compound  case  method  cell length a [Å]  length of lattice vector b [Å]  unit-cell parameter c [Å]  ⟨d⟩ from the doped site to its 4 NNs [Å]  ΔV/V (per-atom volumes) [%]
wurtzstannite Cu2S4SnZn  P dopant on a S site (P_{S}) (site 3 of 3), 1 in every 16 substituted  r2SCAN  7.612  6.609  6.317  2.300  0.177